DFT results

We ran GGA-PBEsol on a (101)-oriented surface of tetragonal CaFeC (P4/nmm) (12.6 Å thin film) and found that its near-Fermi-level density of states (DOS, window half-width ≈ 0.2 eV) is 0.621 states/eV per atom.
When tetragonal ZrCuSiP (P4/nmm) is calculated with r²SCAN, the near-Fermi-level density of states (DOS, window half-width ≈ 0.2 eV) is 0.151 states/eV per atom.
We ran GGA-PBEsol on a (110)-oriented surface of tetragonal Zr<sub>2</sub>AsN (P4/mmm) (7.6 Å thin film) (remark: doubtful) and found that its near-Fermi-level density of states (DOS, window half-width ≈ 0.2 eV) is 0.489 states/eV per atom.
When a (101)-oriented surface of tetragonal ordered Mg<sub>0.8</sub>Zn<sub>0.2</sub>In (P4/mmm) (6.3 Å thin film) is calculated with GGA-PBEsol (remark: doubtful), the near-Fermi-level density of states (DOS, window half-width ≈ 0.2 eV) is 0.362 states/eV per atom.
We ran rev-vdW-DF2 on orthorhombic WHg<sub>2</sub>TlF<sub>6</sub> (Immm) and found that its near-Fermi-level density of states (DOS, window half-width ≈ 0.2 eV) is 1.552 states/eV per atom.
We ran HISS on a (010)-oriented surface of orthorhombic W<sub>3</sub>Mo<sub>2</sub>Ni (Amm2) (9.7 Å thin film) and found that its near-Fermi-level density of states (DOS, window half-width ≈ 0.2 eV) is 0.534 states/eV per atom.
We ran r²SCAN+SOC on tetragonal Hf<sub>2</sub>ZrNbN<sub>4</sub> (I-4m2) and found that its near-Fermi-level density of states (DOS, window half-width ≈ 0.2 eV) is 0.370 states/eV per atom.
We ran BEEF-vdW on a (010)-oriented surface of monoclinic TiVS<sub>3</sub> (P2<sub>1</sub>/m) (9.7 Å thin film) and found that its near-Fermi-level density of states (DOS, window half-width ≈ 0.2 eV) is 0.651 states/eV per atom.
When the (100) surface of CuHfP2 (P4/nmm) (10.6 Å film) is calculated with HSEsol, the near-Fermi-level density of states (DOS, window half-width ≈ 0.2 eV) is 0.288 states/eV per atom.
We ran vdW-DF-cx on monoclinic TaW<sub>2</sub> (C2/m) and found that its near-Fermi-level density of states (DOS, window half-width ≈ 0.2 eV) is 0.408 states/eV per atom.
When a (10-10) film of V<sub>6</sub>Au (≈10-Å-thick layer, film plane {541} in the underlying cubic frame) is calculated with GGA-PBEsol, the near-Fermi-level density of states (DOS, window half-width ≈ 0.2 eV) is 1.178 states/eV per atom.
We ran MS1 on tetragonal Ni<sub>2</sub>CuIn (I4/mmm) and found that its near-Fermi-level density of states (DOS, window half-width ≈ 0.2 eV) is 0.390 states/eV per atom and its avg. Fermi velocity v<sub>F</sub> is 6.251 10⁵ m/s.
We ran GGA-PBEsol on a (100)-oriented surface of monoclinic V<sub>6</sub>Mo (C2/m) (8.9 Å thin film) and found that its near-Fermi-level density of states (DOS, window half-width ≈ 0.2 eV) is 1.402 states/eV per atom.
We ran LDA on a (010) film of Ir2MnTe6 (about 8 Å thick (on the ordered crystal's own axes), with Rh for the outermost Ir) and found that its near-Fermi-level density of states (DOS, window half-width ≈ 0.2 eV) is 0.621 states/eV per atom, its spin polarization near the Fermi level is -5.47 % and its largest on-site spin moment is 3.125 μ_B.
We ran r²SCAN on a (100)-oriented surface of orthorhombic ScZr<sub>2</sub>In<sub>3</sub> (Cmmm) (6.6 Å thin film) and found that its near-Fermi-level density of states (DOS, window half-width ≈ 0.2 eV) is 1.125 states/eV per atom.
When monoclinic ScAu<sub>5</sub> (C2/m) is calculated with BLYP, the near-Fermi-level density of states (DOS, window half-width ≈ 0.2 eV) is 0.414 states/eV per atom.
We ran HSE on a (11-20)-oriented surface of In2Zn2YLa (P-3m1) (7.0 Å film) and found that its near-Fermi-level density of states (DOS, window half-width ≈ 0.2 eV) is 0.748 states/eV per atom.
We ran rev-vdW-DF2 on a (11-20)-oriented surface of hexagonal TaSnSe<sub>2</sub> (P6<sub>3</sub>/mmc) (5.1 Å thin film) and found that its near-Fermi-level density of states (DOS, window half-width ≈ 0.2 eV) is 0.550 states/eV per atom.
We ran GGA-PBEsol on the (11-20) surface of Mo2Ru3Ni (P-6m2) (4.1 Å film) and found that its near-Fermi-level density of states (DOS, window half-width ≈ 0.2 eV) is 1.185 states/eV per atom and its largest on-site spin moment is 0.000 μ_B.
We ran HSE06+D3(BJ) on a sheet of monoclinic Mo<sub>3</sub>VSe<sub>7</sub>Te (Cm) (2-layer slab) and found that its near-Fermi-level density of states (DOS, window half-width ≈ 0.2 eV) is 0.351 states/eV per atom.
We ran MS-PBEl on a (001) film of ZrIr<sub>2</sub>Si (slab thickness of about 10 Å, surface indexed in the ordered cell) and found that its near-Fermi-level density of states (DOS, window half-width ≈ 0.2 eV) is 0.610 states/eV per atom.
We ran GGA-PBEsol on a (110) film of Li<sub>2</sub>CdSb (thickness ~7 Å, Mg replacing the outermost Cd atoms) and found that its near-Fermi-level density of states (DOS, window half-width ≈ 0.2 eV) is 0.373 states/eV per atom.
We ran HISS on a (10-10) film of Au5Al (about 13 Å thick ({11-20} on the underlying hexagonal axes), with Hg for the outermost Au) and found that its near-Fermi-level density of states (DOS, window half-width ≈ 0.2 eV) is 0.268 states/eV per atom.
We ran r²SCAN+D3(BJ)-ATM on a (11-20)-oriented surface of rhombohedral Cu<sub>6</sub>Al (R-3m) (3.9 Å thin film) and found that its near-Fermi-level density of states (DOS, window half-width ≈ 0.2 eV) is 0.363 states/eV per atom.